First-principles data

According to DFT-r2SCAN, delafossite YCuO2 (space group R-3m) has an a-axis lattice thermal conductivity at room temperature (r2SCAN, phonon BTE) of 18.17 W m-1 K-1, a b-axis lattice thermal conductivity at room temperature from the Boltzmann transport equation with r2SCAN of 18.17 W m-1 K-1, a κ_L,c(300 K) from DFT (r2SCAN) + phonon BTE of 25.25 W m-1 K-1, a MFP below which phonons contribute 50% of κ_lat at room temperature (r²SCAN, BTE) of 133.4 nm, a κ_L (avg., isotopically pure, 300 K, r2SCAN-BTE) of 20.88 W m-1 K-1 and a 4-phonon to total scattering rate ratio for heat-carrying modes (phonon BTE, r2SCAN, 300 K) of 14.3 %. According to DFT-r2SCAN, Mg2CdTeSe2 (space group Cmc21) has an a-axis lattice thermal conductivity at room temperature (r2SCAN, phonon BTE) of 4.23 W m-1 K-1, a b-axis lattice thermal conductivity at room temperature from the Boltzmann transport equation with r2SCAN of 4.71 W m-1 K-1, a κ_L,c(300 K) from DFT (r2SCAN) + phonon BTE of 5.58 W m-1 K-1, a MFP below which phonons contribute 50% of κ_lat at room temperature (r²SCAN, BTE) of 101.5 nm, a κ_L (avg., isotopically pure, 300 K, r2SCAN-BTE) of 4.97 W m-1 K-1 and a 4-phonon to total scattering rate ratio for heat-carrying modes (phonon BTE, r2SCAN, 300 K) of 15.0 %. According to r2SCAN+rVV10, Al4SiO8 (space group C2/m) has an a-axis lattice thermal conductivity at room temperature (r2SCAN, phonon BTE) of 17.83 W m-1 K-1, a b-axis lattice thermal conductivity at room temperature from the Boltzmann transport equation with r2SCAN of 42.87 W m-1 K-1, a κ_L,c(300 K) from DFT (r2SCAN) + phonon BTE of 23.79 W m-1 K-1, a MFP below which phonons contribute 50% of κ_lat at room temperature (r²SCAN, BTE) of 50.4 nm, a κ_L (avg., isotopically pure, 300 K, r2SCAN-BTE) of 28.96 W m-1 K-1 and a 4-phonon to total scattering rate ratio for heat-carrying modes (phonon BTE, r2SCAN, 300 K) of 3.4 %. According to DFT-r2SCAN, Ag2ZnIn2S5 (space group Cm) has an a-axis lattice thermal conductivity at room temperature (r2SCAN, phonon BTE) of 1.26 W m-1 K-1, a b-axis lattice thermal conductivity at room temperature from the Boltzmann transport equation with r2SCAN of 1.94 W m-1 K-1, a κ_L,c(300 K) from DFT (r2SCAN) + phonon BTE of 1.04 W m-1 K-1, a MFP below which phonons contribute 50% of κ_lat at room temperature (r²SCAN, BTE) of 21.1 nm, a κ_L (avg., isotopically pure, 300 K, r2SCAN-BTE) of 1.43 W m-1 K-1 and a 4-phonon to total scattering rate ratio for heat-carrying modes (phonon BTE, r2SCAN, 300 K) of 29.0 %. At the r2SCAN+rVV10 level, Ag1 Cd1 Cu1 Si1 Te4 (space group I-4) shows an a-axis lattice thermal conductivity at room temperature (r2SCAN, phonon BTE) of 2.09 W m-1 K-1, a b-axis lattice thermal conductivity at room temperature from the Boltzmann transport equation with r2SCAN of 2.09 W m-1 K-1, a κ_L,c(300 K) from DFT (r2SCAN) + phonon BTE of 1.77 W m-1 K-1, a MFP below which phonons contribute 50% of κ_lat at room temperature (r²SCAN, BTE) of 88.2 nm, a κ_L (avg., isotopically pure, 300 K, r2SCAN-BTE) of 2.01 W m-1 K-1 and a 4-phonon to total scattering rate ratio for heat-carrying modes (phonon BTE, r2SCAN, 300 K) of 20.5 %. According to r2SCAN+rVV10, Cd2 Te3 Zn1 (space group Cc) has an a-axis lattice thermal conductivity at room temperature (r2SCAN, phonon BTE) of 4.20 W m-1 K-1, a b-axis lattice thermal conductivity at room temperature from the Boltzmann transport equation with r2SCAN of 3.79 W m-1 K-1, a κ_L,c(300 K) from DFT (r2SCAN) + phonon BTE of 3.83 W m-1 K-1, a MFP below which phonons contribute 50% of κ_lat at room temperature (r²SCAN, BTE) of 156.0 nm, a κ_L (avg., isotopically pure, 300 K, r2SCAN-BTE) of 3.98 W m-1 K-1 and a 4-phonon to total scattering rate ratio for heat-carrying modes (phonon BTE, r2SCAN, 300 K) of 22.5 %. According to DFT-r2SCAN, langasite-type Ca3Al3TaSi2O14 has an a-axis lattice thermal conductivity at room temperature (r2SCAN, phonon BTE) of 1.61 W m-1 K-1, a b-axis lattice thermal conductivity at room temperature from the Boltzmann transport equation with r2SCAN of 1.61 W m-1 K-1, a κ_L,c(300 K) from DFT (r2SCAN) + phonon BTE of 1.93 W m-1 K-1, a MFP below which phonons contribute 50% of κ_lat at room temperature (r²SCAN, BTE) of 1.8 nm, a κ_L (avg., isotopically pure, 300 K, r2SCAN-BTE) of 1.73 W m-1 K-1 and a 4-phonon to total scattering rate ratio for heat-carrying modes (phonon BTE, r2SCAN, 300 K) of 18.9 %. According to DFT-r2SCAN, LiSi2N3 (space group Cmc21) has an a-axis lattice thermal conductivity at room temperature (r2SCAN, phonon BTE) of 50.35 W m-1 K-1, a b-axis lattice thermal conductivity at room temperature from the Boltzmann transport equation with r2SCAN of 70.00 W m-1 K-1, a κ_L,c(300 K) from DFT (r2SCAN) + phonon BTE of 66.65 W m-1 K-1, a MFP below which phonons contribute 50% of κ_lat at room temperature (r²SCAN, BTE) of 138.7 nm, a κ_L (avg., isotopically pure, 300 K, r2SCAN-BTE) of 65.44 W m-1 K-1 and a 4-phonon to total scattering rate ratio for heat-carrying modes (phonon BTE, r2SCAN, 300 K) of 6.9 %.